Formula, Space group, System, Method, Remark, Result
W5Si3, I4/mcm, -, r2SCAN + SOC, not checked against measurements, "λep 0.685; transport electron-phonon coupling constant λtr along a 0.652; transport electron-phonon coupling constant λtr along c 0.686; logarithmic mean phonon energy, ω_log 16.3 meV"
Σ3 (112)[1-10] symmetric tilt grain boundary of CsCl-structured NiAl with H in interstitial sites, -, solute coverage of 1.24 nm⁻², LAK + Landauer transport, the same calculation in r2SCAN missed its lab check on pure metals' clean boundaries, added area-specific resistance vs. the undoped boundary 0.009 fΩ m²; Sharvin-corrected specific resistance 0.314 fΩ m²; 1 − T̄ (T̄ = mean electron transmission probability) 24.7 %; G/A (Landauer) 0.7874 ×10¹⁵ S/m²
InAs (F-43m) at a substitutional Te doping level of 6.6×10²⁰ cm⁻³ (As-site dopant fraction x = 3.7%), -, "neutral dopants in a periodic supercell, lattice constants fixed at the undoped r2SCAN+rVV10 values, without SOC", LAK on r2SCAN geometries, not checked against measurements, ΔEV on doping (host-core aligned) -0.058 eV; spectral weight retained by the valence band edge 99 %; projection of the VBM state onto Te 2.6 %; dopant-induced CB edge shift (host-core reference) -0.026 eV; Bloch spectral weight of the CB edge 99 %; Te share of the CB edge 1.1 %
"V_O defect in the interface region of a-SiO2 on a-InGaZnO4, interface model 2", -, "layer: amorphous SiO2, distance from interface 2: 5.7 Å, bonded atoms: 2 Si", hybrid DFT (HSE06), one site in one model; shallow levels aren't counted, "equilibrium charge state for EF = E_VBM of a-InGaZnO4 2 e; q(EF = E_CBM), a-InGaZnO4 0.00 e"
adsorbed NO on amorphous InGaZnO4 at an OH coverage of 6.9 groups per nm², -, "not dissociated, surface concentration 0.86E14 cm-2", ωB97M-V//r2SCAN+rVV10, "not checked against measurements; one small patch, and a learned potential made the glass; the surface is metastable, as it has a lower form", adsorption energy (negative if bound) -0.30 eV
hydroxylated monoclinic ZrO2 (-111) surface with a bridging OH density of 4.5 nm⁻², -, "reaction MoO2Cl2 → MoO2Cl* + Cl*, at a gas pressure of 10 Pa, in a 1.33 nm² simulation cell", transition-state theory on HSE06-D3(BJ)//r2SCAN+rVV10, r2SCAN+rVV10 missed its lab check on sticking probabilities; includes a rearrangement of the surface; other bonds change too; with estimated vibrations, log10 of the forward rate constant from the adsorbed state (s⁻¹) at 250 °C 7.8
gaseous Si(allyl)Me3, -, name: (allyl)trimethylsilane, ωB97X-D3(BJ), -, stockholder (Hirshfeld) charge on Si 0.39 e; allyl ligand charge (Hirshfeld) -0.10 e; net charge on each methyl ligand from Hirshfeld population analysis -0.09 e
TaNiB, Cmcm, "r2SCAN structure, axes c < a < b", LAK, -, ballistic conductance per unit area across the (001) plane 0.483 ×10¹⁵ S/m²; ballistic conductance per unit area across the (100) plane 0.552 ×10¹⁵ S/m²; ballistic conductance per unit area across the (010) plane 0.219 ×10¹⁵ S/m²; ballistic conductance per unit area across the (110) plane 0.541 ×10¹⁵ S/m²; ballistic conductance per unit area across the (101) plane 0.520 ×10¹⁵ S/m²; ballistic conductance per unit area across the (011) plane 0.472 ×10¹⁵ S/m²
the gas-phase oxygen transfer Ni(PF3)3 + N2O → NiO(PF3)3 + N2, -, -, r2SCAN-D4//ωB97X-D3(BJ) (ωB97X-V for some structures), "the same calculation in ωB97M-V missed its lab check on transition metals' reaction enthalpies; a species has a lower, rearranged form; a species is a high-lying triplet, not what would really form", ΔH_rxn at 298 K -39.2 kJ mol⁻¹
diamond cubic silicon, Fd-3m, "vacancy-fluorine pair (V(Si)–F(i)), charge -1, Cs symmetry, local vibrational mode: the only one, mainly a stretch of Si-F", HSE06 at r2SCAN's lattice, the ground state's spin is unsure, vibrational wavenumber in the harmonic approximation using a cell with 64 sites and a single k point 794 cm^-1
"PtSi(011) (axes b < a < c), Si-terminated, with an atomic Cl adlayer", -, cell cross-section 1.58 nm^2, rev-vdW-DF2, not checked against measurements, "E_f per adsorbate at 0.6 nm⁻² (average, referenced to Cl2(g)) -2.40 eV; E_f per adsorbate at 2.5 nm⁻² (average, referenced to Cl2(g)) -2.43 eV; E_f per adsorbate at 3.8 nm⁻² (average, referenced to Cl2(g)) -2.43 eV; E_f per adsorbate at 5.1 nm⁻² (average, referenced to Cl2(g)) -2.43 eV; E_f per adsorbate at 5.7 nm⁻² (average, referenced to Cl2(g)) -2.27 eV; E_f per adsorbate at 6.3 nm⁻² (average, referenced to Cl2(g)) -2.15 eV"
amorphous In-Ga oxide (In:Ga = 1:1), -, "H atom (neighbours In at 2.44 Å (which has 5 O); nearest O at 2.69 and 2.73 Å; H at 0.760 Å) at an O vacancy holding two H (charge +1; as H2; the missing O was bonded to 1 In and 2 Ga; nearest metals Ga at 1.8 Å, In at 2.1 Å, Ga at 3.0 Å, Ga at 3.0 Å and Ga at 3.2 Å)", LAK on r2SCAN geometries, not checked against measurements; a learned potential made the glass; it may ionize in a larger cell; this form is never the stable one in HSE06, Fermi contact term of the ¹H hyperfine interaction -7.1 MHz; smallest-magnitude principal value of the ¹H hyperfine tensor 7.3 MHz; middle eigenvalue of the ¹H hyperfine matrix (ordered by magnitude) -13.6 MHz; principal value of A(¹H) with the largest magnitude -15.0 MHz